Computed values

| Formula | Symmetry | Functional | Elastic constant (C11) [GPa] | Elastic constant (C12) [GPa] | Elastic constant (C13) [GPa] | Elastic constant (C22) [GPa] | Elastic constant (C23) [GPa] | Elastic constant (C33) [GPa] |
|---|---|---|---|---|---|---|---|---|
| Ba₈AsN₄ | C2/m, monoclinic | r2SCAN+rVV10 | 43.5 | 26.9 | 13.3 | 48.4 | 10.6 | 47.0 |